Simulation summary

majindeite (Mg$_2$Mo$_3$O$_8$) was studied in r²SCAN and r²SCAN+U (remark: signs depend on the cell's orientation), where its ions' part of the Pockels coefficient (r33) equals 1.04 pm/V, its ions' part of the Pockels coefficient (r51) equals -1.54 pm/V and its ions' part of the Pockels coefficient (r13) equals -2.14 pm/V.